hexagonal BaFeO3, Li dopant on a Fe site (site 2 of 2), 1 of 6 replaced; HSE06; density of states within about 0.4 eV of the Fermi level: 0.004 states/eV per atom; net spin moment of the cell: 17 μB; largest spin moment on one atom: 3.944 μB
Sr2Pd4Sn3As in #115; HSE06; density of states within about 0.4 eV of the Fermi level: 0.417 states/eV per atom
Ta3WCo8 in #156; PBEsol; lattice constant a: 4.678 Å; lattice constant c: 7.634 Å
magnesium boron nitride in #123, Sr dopant on a Mg site (4-fold site), 1 of 12 replaced; LAK (remark: doubtful: it includes the strain energy of another functional's geometry); substitution energy: 2.26 eV